Calculated properties

When HgGaF4 (space group P-1) is calculated with r2SCAN, the formation energy is -2.37 eV per atom.
When Hf3Pd4Bi4 (space group Amm2) is calculated with r2SCAN, the formation energy is -0.51 eV per atom.